Calculated properties

Q: What does r2SCAN+rVV10 give for Cl adsorbed on clean Au(100), coverage 17.8 nm⁻² (lateral cell area of 1.34 nm²) (remark: a lower structure may exist; a rebuilt layer, which a real surface needn't reach; from a provisional projection)?
A: The initial mean ICOHP of intact Au–Au backbonds, surface Au later bonded to 1 added Cl is -0.67 eV and the mean ICOHP of the intact Au–Au back bonds after modification, for surface Au bonded to 1 added Cl is -0.78 eV.

Task: estimate the RPBE + harmonic transition-state theory on rescaled r2SCAN geometries and vibrations result for $\mathrm{N_{i}}$ diffusion in TiB$_2$ (No. 191) (slowest diffusion direction, parallel to the (001) plane) (remark: not checked against measurements; one hop wasn't confirmed by a DFT saddle, so a barrier may be higher; most of the impurity would be trapped at vacancies, so a measured diffusivity would be lower; reaching this path from the most stable site may cost more).
Answer: base-10 logarithm of the diffusivity D (m²/s) at 100 °C -12.0, base-10 logarithm of the diffusivity D (m²/s) at 400 °C -10.2, base-10 logarithm of the diffusivity D (m²/s) at 800 °C -9.3, apparent activation energy of the diffusion coefficient at 400 °C 0.30 eV and log10 of the diffusion pre-exponential factor D$_0$ (m²/s) at 400 °C -7.9

Q: What does r2SCAN give for an O atom (bonded to 3 In; 3.04 Å from the defect) at an O vacancy holding one H (charge +1; as H on metal; the missing O was bonded to 3 In; nearest metals In at 2.0 Å, In at 2.3 Å, In at 3.4 Å, In at 3.6 Å and In at 3.8 Å) in amorphous oxide of In and Zn in the atomic ratio 2:1 (remark: such values missed their lab check; a learned potential made the glass)?
A: The C_Q (e²qQ/h) of ¹⁷O is 5.47 MHz and the asymmetry parameter η of the electric field gradient tensor is 0.43.

Q: What does r2SCAN+rVV10 on rescaled r2SCAN geometries give for O trapped at a vacancy of Si in NiSi$_2$ (No. 225) (O coordinated by 1 Si and 2 Ni) (remark: not checked against measurements)?
A: The binding energy E$_b$ between the vacancy and the O interstitial (zero-point vibrations omitted, positive if binding is favourable) is 0.27 eV and the zero-point-corrected vacancy binding energy E$_{bind}$ of interstitial O (ZPE from r2SCAN, positive when binding is favorable) is 0.30 eV.